Formula	Symmetry	Method	r2SCAN+U-derived photon energy of Mn(II) emission [eV]
CdCsPO4	I-4	r²SCAN+U, scaled to measurement	2.49
CdSO4	Cmcm	r²SCAN+U, scaled to measurement	2.41
α-ZnP2O6	-	r²SCAN+U, scaled to measurement	1.96
tetragonal inverse spinel SnMg2O4	-	r²SCAN+U, scaled to measurement	2.54